{"formula": "multilayer WSe2 (layers: 7, stacking: AbA BcB CaC AbA BcB CaC AbA)", "case": "stacking sequence read from the bottom up, capital letters denote anions", "xc": "HSE06 on r2SCAN+rVV10 geometries", "remark": "not checked against measurements", "mean electrostatic potential at layer 2's atoms minus layer 1's (from the bottom) [mV]": -37.4, "mean electrostatic potential at layer 3's atoms minus layer 2's (from the bottom) [mV]": -46.3, "mean electrostatic potential at layer 4's atoms minus layer 3's (from the bottom) [mV]": -46.7, "mean electrostatic potential at layer 5's atoms minus layer 4's (from the bottom) [mV]": -46.9, "mean electrostatic potential at layer 6's atoms minus layer 5's (from the bottom) [mV]": -46.8, "mean electrostatic potential at layer 7's atoms minus layer 6's (from the bottom) [mV]": -52.5}
{"formula": "gaseous GaMe2(AsH3)", "case": "name: (arsine)dimethylgallium", "xc": "ωB97M-V//ωB97X-D3(BJ)", "remark": "not checked against measurements", "vertical ionization energy [eV]": 6.17, "adiabatic ionization energy [eV]": 5.23, "vertical electron affinity [eV]": 0.35, "adiabatic electron affinity [eV]": 0.94, "anion vertical detachment energy [eV]": 1.23}
{"formula": "bare Ru(0001)", "case": "reaction Ti(NMe2)4 → Ti(NMe2)3* + NMe2* (Ti(NMe2)4 = tetrakis(dimethylamido)titanium) at a full inhibitor layer of butanethiol (bound by BuSH → C4H9S* + ½ H2; 5.7 per nm²), 1.57 nm² cell, gas at 10 Pa", "xc": "transition-state theory on optB88-vdW//r2SCAN+rVV10", "remark": "not checked against measurements; a surface atom is drawn up, over an unknown barrier; from a constrained structure, not a true saddle; the top may be a constrained point on the way into the layer; with estimated vibrations", "log10 of the rate constant of the reaction from the adsorbed state in s⁻¹ (250 °C)": -60.7}
{"formula": "amorphous In-Ga-Zn oxide (In:Ga:Zn = 3:1:2)", "case": "Zn atom (bonded to 4 O; 2.45 Å from the defect) at interstitial H (charge -1; as a hydroxyl; nearest metals Zn at 2.3 Å, Zn at 2.5 Å, In at 2.8 Å, In at 2.8 Å and Zn at 2.9 Å)", "xc": "HSE06 on r2SCAN geometries", "remark": "such values missed their lab check; a learned potential made the glass; it may ionize in a larger cell; metals trap two of the electrons, and in HSE06 such forms are almost never as stable as charge +1", "quadrupole coupling C_Q of ⁶⁷Zn [MHz]": -24.7}
{"formula": "the reaction AlCl* + H* → Al* + HCl* on Al/Ir-terminated IrAl(110)", "xc": "optB88-vdW//rev-vdW-DF2", "remark": "this method puts whole depositions too far uphill", "reaction energy (each species adsorbed separately) [eV]": 2.41}
{"formula": "Ir cluster with 6 atoms on Ta(110)", "case": "no reaction with the surface", "xc": "r2SCAN+rVV10", "remark": "this method missed its lab check", "energy of the heaped or upright form less the flat-lying form [eV]": 3.19}
{"formula": "polar orthorhombic (Pca21) Hf0.5Zr0.5O2 with La on 3.12% of the cation sites, Al on 3.12% of the cation sites and compensating vacancies on 1.56% of the O sites", "case": "stress-free, one quasi-random Hf15Zr15LaAlO63 cell, uniform polarization reversal with oxygen crossing the cation planes, through Pbcm", "xc": "r2SCAN+rVV10", "mean travel of the anions relative to the cations [Å]": 0.712, "effective charge of an anion over its travel [e]": -2.02}
{"formula": "C atom adsorbed on Mo(110) at an O precoverage of 10.7 nm⁻²", "case": "1.12 nm² of surface per periodic cell", "xc": "rev-vdW-DF2", "remark": "the layer has a lower arrangement that the search missed", "net Bader charge on the adsorbate [e]": -1.37, "work function change on adsorption [eV]": 0.14, "highest harmonic wavenumber of the adsorbate [cm-1]": 813}
{"formula": "amorphous WO3 with 4.1 OH per nm² (a model of tungsten's native oxide)", "case": "reaction O-H* + MoO2Br2 → O-MoO2Br* + HBr, 1.46 nm² cell", "xc": "ωB97M-V//r2SCAN+rVV10", "remark": "r2SCAN+rVV10 missed its lab check on barriers; one patch of a glass that a learned potential made", "activation barrier (from the adsorbed state) [eV]": 0.83, "transition-state energy (relative to the separated reactants) [eV]": 0.06}
{"formula": "TiSi2", "sg": "Fddd", "case": "Sn_Si defect", "xc": "RPBE on r2SCAN geometries", "remark": "not checked against measurements", "solution energy (against bulk Sn and bulk Si) [eV]": 1.35}
{"formula": "formation of [Ni(H2NSO3)(H2O)5]⁺ from [Ni(H2O)6]²⁺ and H2NSO3⁻ with release of H2O in aqueous solution", "case": "ligand, in any protonation state: sulfamate", "xc": "r2SCAN-D4/SMD//B3LYP-D4 with no outer waters", "remark": "the same calculation in ωB97M-V/SMD missed its lab check; the method's mean absolute error on like measurements is 8.8 log units; a structure keeps a stray imaginary mode", "log10 of the binding constant at 25 °C": 4.9}
{"formula": "atomic F adsorbed on the clean TaC(100) surface", "case": "coverage of 0.78 × 10¹⁴ cm⁻²", "xc": "rev-vdW-DF2", "shortest bond from adsorbate F to surface Ta [Å]": 1.92}
{"formula": "self-trapped holes (a peroxide at charge +2) in amorphous Ga2O3", "case": "on atoms within a few Å of an O site at the top of the valence band, originally bonded to Ga at 1.84 Å, Ga at 1.92 Å, Ga at 2.11 Å", "xc": "DFT (r2SCAN)", "remark": "a learned potential made the glass; not checked against measurements, and a related check on crystals missed; a single hole may be bound too weakly; one site in one model; a lower form of another sort isn't counted", "transition level below conduction band (+2/+1) [eV]": 1.82, "transition level above valence band (+2/+1) [eV]": 0.42}
{"formula": "gas-phase ion-pair formation e⁻ + GeCl3(OPh) → GeCl3⁻ + OPh⁺ + e⁻", "xc": "r2SCAN-D4//ωB97X-D3(BJ)", "remark": "not checked against measurements", "thermochemical threshold energy at 0 K [eV]": 7.63}
{"formula": "amorphous SiO2 network averaging 1/6 OH group per Si atom (model stoichiometry Si36O75H6)", "case": "reaction Si-OH + H2O → Si-OH + H2O of one molecule with one Si-OH bond, for a representative 1.62 Å bond between the Si under attack (bound to 4 O) and the leaving-group O (bound to 1 H and 1 Si, bond angle 118°)", "xc": "r2SCAN+rVV10", "remark": "the glass is a bond-switching model; the highest of 2 saddles", "zero-point correction to the transition-state energy (relative to the free gas and the empty glass) [eV]": 0.04}
{"formula": "Os", "sg": "P63/mmc", "case": "interstitial O, under 1 bar each of H2O and H2, if no compound forms", "xc": "PBEsol on rescaled r2SCAN geometries", "remark": "the same calculation in r2SCAN missed its lab check on heats of solution", "log10 of the solubility in O atoms per host atom (100 °C)": -70.1, "log10 of the solubility in O atoms per host atom (400 °C)": -39.9, "log10 of the solubility in O atoms per host atom (800 °C)": -25.7}